Simulation summary

We ran DFT (PBEsol) on Fe substituting for Si in Mg2SnSiO6 [R3] (1 in 4) and found that its ΔE_sub is 5.0 eV.